| crystal | space group | functional | remark | energy difference ΔE with respect to the R3m phase [meV/atom] |
|---|---|---|---|---|
| 3C-silicon carbide | F-43m | vdW-DF-C09 | doubtful: it includes the strain energy of another functional's geometry | -0.92 |